First-principles data

- magnesium ruthenium oxide MgRuO4 [P2_1/c, #14]: PBEsol+DMFT largest screened d-shell local moment in the paramagnetic phase 0.875 μB, largest instantaneous d-electron local moment 1.844 μB
- CrRh2 [P63/mmc]: PBEsol+DMFT largest screened d-shell local moment in the paramagnetic phase 0.320 μB, largest instantaneous d-electron local moment 2.096 μB, quasiparticle mass enhancement 1/Z 1.276